{"compound": "MoV2Si", "space_group": "P4_2/mmc", "system": "Cr_V center, site fraction 1/16", "method": "SOGGA", "remark": "doubtful: the average over energy may be far from the value at the Fermi level itself, and can even change the other way", "density of electronic states g(E) within roughly 0.4 eV on either side of the Fermi level [states/eV per atom]": 0.719}
{"compound": "WTa10", "space_group": "C2/m", "system": "(001) face, d_slab = 18.5 Å", "method": "BEEF-vdW", "remark": "doubtful: it includes the strain energy of another functional's geometry", "surface formation energy [J/m^2]": 2.94}
{"compound": "Nb8Co", "space_group": "I4/mmm", "method": "PET-OMat-S (machine-learned potential)", "second-order elastic constant C44 [GPa]": 22.68, "maximum phonon frequency at Γ (simulation cell) [1/cm]": 220.8, "VRH Poisson's ratio": 0.412, "longitudinal wave speed c_L in a polycrystal [km/s]": 5.117, "shear sound speed (polycrystalline) [km/s]": 1.976, "θ_D^el [K]": 257.1}
{"compound": "Pt3Ni5", "space_group": "C2/m", "system": "Pb substituting for Pt (site 2 of 2), 1 in 9", "method": "r²SCAN", "density of electronic states g(E) within roughly 0.4 eV on either side of the Fermi level [states/eV per atom]": 0.996, "DOS spin polarization near E_F [%]": -61.16, "total spin moment per cell [μB]": 13.15, "largest atomic spin magnetic moment [μB]": 0.915}
{"compound": "ZrHf2Sc3N6", "space_group": "C2/m", "system": "Bi_Sc center (site 2 of 2), site fraction 1/12", "method": "PBEsol", "density of electronic states g(E) within roughly 0.4 eV on either side of the Fermi level [states/eV per atom]": 0.235}
{"compound": "Ti5Mo3N4", "space_group": "Pmm2", "system": "Nb substituting for Mo (site 1 of 3), 1 in 6", "method": "PBEsol", "substitution energy [eV]": -0.77}
{"compound": "InNi4Tm", "space_group": "F-43m", "system": "neutral V_Tm center, 24 atoms/cell", "method": "PBEsol", "mean radial displacement of the defect's first coordination shell (positive outward) [Å]": -0.074, "largest displacement magnitude among host-lattice atoms [Å]": 0.406}
{"compound": "Cd3Hg2Zn2S7", "space_group": "Cm", "system": "Ga substituting for Hg (site 1 of 2), 1 in 6", "method": "PBEsol", "substitution energy [eV]": -0.71}
{"compound": "Cu5Ni", "space_group": "C2/m", "system": "(100) face, d_slab = 7.5 Å", "method": "PBEsol", "density of electronic states g(E) within roughly 0.2 eV on either side of the Fermi level [states/eV per atom]": 0.486}
{"compound": "In2B5N7", "space_group": "Cm", "system": "Cd_In center (site 2 of 2), Cd doping level: 16.7%", "method": "LDA", "remark": "doubtful", "total spin moment per cell [μB]": 0.333, "largest atomic spin magnetic moment [μB]": 0.053}
{"compound": "Zn2Si3O8", "space_group": "C2/m", "system": "neutral Si-on-Zn antisite, 26-atom cell, from the pure elements", "method": "r²SCAN", "remark": "doubtful: it includes the strain energy of another functional's geometry", "E_form [eV]": 1.70}
{"compound": "NbZr3C2N2", "space_group": "R-3m", "system": "W_Nb center, site fraction 1/4", "method": "r²SCAN", "substitution energy [eV]": 1.54}